Simulation summary

Compound, Space group, Case, Theory, Electronic density of states near the Fermi level (within about 0.4 eV) [states/eV per atom], Strain energy [meV atom⁻¹], Applied uniaxial stress (σ > 0 for tension) [GPa]
Mo6Al7, R-3m, +2% uniaxial strain along [0001], r²SCAN+D3(BJ), 0.541, 6.042, 6.667